{"compound": "a-TiO2 slab with 4.1 surface OH per nm²", "system": "reaction O-H* + Ru(EtCp)(dmpd) → O-Ru(dmpd)* + EtCpH (Ru(EtCp)(dmpd) = (2,4-dimethylpentadienyl)(ethylcyclopentadienyl)ruthenium), A = 1.46 nm², P = 10 Pa", "method": "transition-state theory on r2SCAN+rVV10", "remark": "this method missed its lab check on sticking probabilities; one patch of a glass that a learned potential made; with estimated vibrations", "log10(A / s⁻¹) for the reaction from the adsorbed state at 250 °C": 11.8, "log10 of the first-order rate constant for reaction of the adsorbed species, in s⁻¹, at 250 °C": -4.1}
{"compound": "the aqueous cleavage of the Si-Cl bond of Si(OSiH3)2(OH)-Cl (a cluster model of SiO2 with leftover Cl) by acid hydrolysis with H3O⁺", "system": "3 further explicit waters, etchant at 1 mol/L, associative path", "method": "ωB97M-V/SMD//B3LYP-D4", "remark": "this method missed its lab check; probably too high, as the hydronium must stay beside the bond", "free energy of the pre-reaction complex with respect to the isolated reactants at 25 °C [kJ/mol]": 38.7, "ΔG_TS1 relative to the sum of the isolated reactants (Si–O bond making, T = 25 °C) [kJ/mol]": 64.6, "Gibbs energy of the addition intermediate at 25 °C measured from the isolated reactants [kJ/mol]": 57.5, "Gibbs energy of the Si–Cl cleavage/H-transfer transition state TS2 at 25 °C relative to the reactants at infinite separation [kJ/mol]": 69.6, "relative Gibbs energy of the post-reaction complex (25 °C, separated reactants as zero) [kJ/mol]": 31.6}
{"compound": "gas-phase reaction Ru(iPr-amd)2(CO)2 → Ru(iPr-amd)2(CO) + CO", "system": "iPr-amd: N,N'-diisopropylacetamidinato", "method": "a collision-limit estimate on PBE0-D3(BJ)", "remark": "not checked against measurements", "log10 of the upper-bound first-order rate constant (s⁻¹) in the high-pressure limit at 200 °C": -3.8, "log10 of the upper-bound first-order rate constant (s⁻¹) in the high-pressure limit at 300 °C": 0.2, "log10 of the upper-bound first-order rate constant (s⁻¹) in the high-pressure limit at 400 °C": 3.0}
{"compound": "inward diffusion of H at the Si-terminated PtSi(011) surface", "system": "axes b < a < c, 1.3 H atoms/nm², from its most stable site on the surface to that up to 2.37 Å deep", "method": "r2SCAN+rVV10 on rescaled rev-vdW-DF2 geometries", "remark": "not checked against measurements; run without spin, though it may be magnetic", "overall energy barrier without zero-point correction [eV]": 2.21}
{"compound": "Al on N's site in a stack of amorphous HfO2 between TiN(001) electrodes", "system": "interface 1, 2.6 Å from the electrode's outer plane, site bound to 5 Ti, 8.6×10¹³ /cm²", "method": "LAK", "remark": "one site in one model; the defect moves or rebonds away from this site; includes a wider rearrangement of the stack; not checked against measurements", "formation energy at the electrode's Fermi level (against fcc Al and N2 molecules) [eV]": 4.15}
{"compound": "gas-phase ion-pair formation e⁻ + Ni(EtCp)H → NiH⁺ + EtCp⁻ + e⁻", "method": "PBE0-D3(BJ)//ωB97X-D3(BJ)", "remark": "not checked against measurements", "minimum energy thermochemically required for the reaction at 0 K [eV]": 9.65}
{"compound": "monoclinic HfO2", "system": "N_O-V_O associate, charge 0, spin 1/2, on the O site with 4 Hf at a mean 2.20 Å and the O site with 3 Hf at a mean 2.08 Å, about C1 symmetry, nucleus: Hf with 7 O at 2.05 to 2.25 Å, 3.37 Å from the atom with the most spin", "method": "PBEsol on HSE06 geometries", "remark": "hardly checked against measurements for such a metal; the orbital term is left out, and may be large; the isotropic part lacks core polarization", "isotropic component of the ¹⁷⁷Hf hyperfine tensor [MHz]": 19.1, "¹⁷⁷Hf anisotropic hyperfine parameter b (A∥ = a + 2b) [MHz]": 0.45}
{"compound": "polar orthorhombic (Pca21) ZrO2 with Gd on 6.25% of the cation sites and compensating vacancies on 1.56% of the O sites", "system": "(001) film, +1% epitaxial strain, one Zr30Gd2O63 SQS supercell", "method": "r2SCAN+rVV10", "Z*(Gd), mean [e]": 4.05, "Z*(Zr), mean [e]": 5.34, "Z*(O), mean [e]": -2.67}
{"compound": "gas-phase Cu–F bond cleavage in CuF⁻ yielding Cu⁻ + F", "method": "ωB97M-V//ωB97X-D3(BJ)", "remark": "not checked against measurements", "dissociation energy D_0 [eV]": 4.32}
{"compound": "gas-phase dissociative ionization e⁻ + Nb(NtBu)Cl → NbCl⁺ + NtBu + 2 e⁻", "method": "B2GP-PLYP-D3(BJ)//ωB97X-D3(BJ)", "remark": "not checked against measurements", "minimum energy thermochemically required for the reaction at 0 K [eV]": 12.93}
{"compound": "SiO2 (amorphous, dried, strained and exposed Si, free OH: 1.4/nm²)", "system": "N atom (bonded to 2 C and Si, and to Si of the surface) of intact adsorbed SiMe2(NMe2)2, θ = 0.69 nm⁻²", "method": "PBEsol ΔSCF on r2SCAN+rVV10 geometries", "remark": "not checked against measurements; one small patch, and a learned potential made the glass; the surface is metastable, as it has a lower form", "nitrogen 1s core-level shift (CLS) vs. the N atom with 2 C and one Si as nearest neighbours in the free SiMe2(NMe2)2 molecule [eV]": 2.32}
{"compound": "bare CoSi2(111), ending in a Si-Co-Si trilayer", "system": "Ge atom (in GeH2; bonded to 2 H, and to Co and Si of the surface) of reacted GeH4 (split into GeH2 (on Co and Si) and 2 × H (on Si)), coverage 0.91 per nm²", "method": "r2SCAN ΔSCF on r2SCAN+rVV10 geometries", "remark": "its lab check passed, but had no case like this; a 3p hole stands in for the 3d one; other products may be lower", "binding energy E_b of the germanium 3d5/2 level with respect to the Fermi energy after calibration to one experimental line [eV]": 29.60}